crystal; space group; theory; result
RbCu3Br4; No. 155; r2SCAN+rVV10; "ρ_calc 4.85 g/cm3; cohesive energy (E_coh) 3.14 eV per atom"
KTiNi5Te2; P4/mmm; r2SCAN+rVV10; "ρ_calc 6.69 g/cm3; energy relative to the most stable decomposition products 63 meV per atom; cohesive energy (E_coh) 4.37 eV per atom; total density of states (TDOS) at EF 0.31 per eV per atom"
Li2PdN; No. 191; r²SCAN; theoretical energy band gap 0.00 eV
La2CoBe3; Pmm2; r2SCAN+rVV10; formation energy per atom 0.19 eV per atom
LiIn2; No. 216; PBEsol with the coupling to phonons; linear specific heat coefficient 4.41 mJ/(mol K²)
CsBr2Cl; Pnma; r2SCAN+rVV10 with independent particles and HSE06's gap; "electronic contribution to the relative permittivity at the independent-particle level 3.87; Abbe's number 11.5; polarization anisotropy of the absorption onset 0.28 eV; linear absorption coefficient at a wavelength of 589 nm 0.00 per μm"
Ti4NiH5; No. 44; GGA-PBEsol; "ρ_calc 4.85 g/cm3; total density of states (TDOS) at EF 0.52 per eV per atom"
Ba2Ag3Ge5; No. 115; GGA-PBE; formation energy per atom -0.33 eV per atom